ZnCd3SSe2Te in Cm by hybrid DFT (HSE06) => density 5.356 g/cm³, mean distance to the nearest neighbour 2.555 Å, lattice constant a 14.26 Å, lattice constant b 4.270 Å, lattice constant c 7.457 Å, β of the conventional cell 100.4 °